- 1T-hafnium(IV) selenide: r2SCAN+rVV10 cell volume per atom 25.2 Å3/atom
- Zn4TeSeS2 (space group P-4m2), 2 + 2 superlattice: GGA-PBE cell volume per atom 23.2 Å3/atom
- PdRh (space group P4/mmm, #123), (1+1) SL: GGA-PBE density of states within about 0.4 eV of the Fermi energy 1.751 states/eV per atom, direction-averaged Drude plasma frequency 7.427 eV, ħω_p,ab 7.414 eV, Drude plasma frequency for light polarized along c 7.453 eV, ρ0λ averaged over transport directions 4.226 10⁻¹⁶ Ω m², resistivity–mean free path product in the basal plane 4.391 10⁻¹⁶ Ω m²
- Ir4Pd3Au3 (space group Pmmn, #59), (2+2) SL: GGA-PBEsol average distance from Au to its 12 nearest neighbors 2.808 Å